Crystal  Space group  System  observed  Functional  Remark  Result
strontium molybdenum tungsten sulfide SrMoWS6  C2, #5  -  -  PBEsol  doubtful  harmonic mean of the directional hole effective masses 1.093 m_e
Heusler Co2MnGa  Fm-3m  (110) surface, 8.0 Å film  -  vdW-DF-cx  -  net magnetic moment μ 1.05 Bohr magnetons per atom
intermetallic VPd8  I4/mmm, #139  Au at the Pd position (Au(Pd)) (next to 10 Pd and 2 V), substitution level 1/24  -  r2SCAN  -  lattice parameter a 8.257 angstrom; lattice constant c 3.882 angstrom; avg. dopant–NN distance (12 neighbors) 2.767 angstrom; relative change in volume per atom 0.722 %
hafnium gallium silicide Hf4GaSi  I422, #97  -  -  OFR2  -  E_form -0.60 eV per atom
AgAlSiS4  I-4  Ni substituting for Al, 1 in 5  -  r2SCAN  -  lattice parameter a 5.703 angstrom; lattice constant c 9.427 angstrom; avg. dopant–NN distance (4 neighbors) 2.220 angstrom; relative change in volume per atom -0.617 %
intermetallic NbIr3  P63/mmc, #194  -  -  r²SCAN+SOC  -  electronic density of states near the Fermi level (within about 0.2 eV) 0.366 states/eV per atom
Sc2GaAlN4  P1  -  -  r2SCAN  -  volume per atom 10.2 Å^3/atom
chalcopyrite silver aluminium sulfide  -  -  band gap 3.13 eV (chalcopyrite)  r²SCAN50  -  calculated largest spacing between adjacent energy levels near the Fermi level 5.976 eV; calculated energy gap between occupied and unoccupied states 5.976 eV
scandium oxyfluoride (ScOF)  Fddd, #70  neutral F-site vacancy (V(F)), 48-atom cell, μi = μi(pure element)  -  HSE06  -  formation enthalpy 6.37 eV
intermetallic Pt5Ni  -  slab model of the (010) surface, approx. thickness 12 Å, Pd instead of the outermost Pt  -  r2SCAN  -  calculated VBM–CBM gap 0.00 eV
tantalum chromium tungsten nitride Ta4CrW3N4  I4mm, #107  -  -  MACE-MPA-0 (machine-learned potential)  -  volume per atom 12.1 Å^3/atom
niobium tin sulfide NbSn2S6  R-3, #148  -  -  vdW-DF  -  electronic density of states near the Fermi level (within about 0.4 eV) 0.272 states/eV per atom
cobalt(II) hexafluoroantimonate (CoSb2F12)  P-1, #2  -  -  GAM  doubtful: it includes the strain energy of another functional's geometry  E_form -2.29 eV per atom
intermetallic InSn  P-6m2, #187  (11-20) surface plane, film 14.6 angstroms in thickness  -  HSE12  -  electronic density of states near the Fermi level (within about 0.2 eV) 0.436 states/eV per atom
strontium bismuth phosphide Sr4BiP2  I-42d, #122  -  -  PBEsol  -  K0 36 GPa
tungsten molybdenum carbide WMoC  Pca21, #29  -  -  PBEsol  -  volume per atom 12.3 Å^3/atom
iron trialuminide (FeAl3)  P42/mnm, #136  -  -  PBEsol+DMFT  -  maximum long-time d-shell magnetic moment in the paramagnetic phase 0.025 μ_B; max. d-shell μ_inst 1.601 μ_B
intermetallic Mo3Cr  P4/mmm, #123  (110) surface plane, film 8.7 angstroms in thickness  -  HSE06  -  calculated VBM–CBM gap 0.00 eV
K3SeO4F  I4/mcm  Cl substituting for F, 1 in 4  -  r2SCAN  -  lattice parameter a 7.493 angstrom; lattice constant c 11.41 angstrom; avg. dopant–NN distance (6 neighbors) 2.986 angstrom; relative change in volume per atom 5.744 %
dicobalt carbide (Co2C)  Pnnm, #58  Bi at the Co position (Bi(Co)), substitution level 1/16  -  r2SCAN  -  lattice parameter a 4.144 angstrom; lattice parameter b 4.566 angstrom; lattice constant c 2.980 angstrom; avg. dopant–NN distance (3 neighbors) 2.527 angstrom; relative change in volume per atom 5.639 %
intermetallic Pt3Ni  R-3m, #166  (11-20) surface plane, film 6.8 angstroms in thickness  -  HSE03  doubtful  electronic density of states near the Fermi level (within about 0.2 eV) 0.517 states/eV per atom
intermetallic Co2Ni  I4/mmm, #139  (110) surface plane, film 5.2 angstroms in thickness  -  PBEsol  -  surface energy γ 2.90 J m⁻²
La2CSe  R-3m, #166  -  -  PBEsol  -  K0 84 GPa
RhSb3S8  R-3m, #166  two-dimensional (2D) nanosheet, 2 ML  -  rev-vdW-DF2  -  vacuum work function 5.45 eV